| crystal | functional | reaction energy with an F atom [eV] |
|---|---|---|
| H2(H3C)Si-OCH3 | ωB97M-V (PySCF) | -1.761 |
| H2(H3C)Si-OSiH3 | CCSD(T) at the basis limit | -0.918 |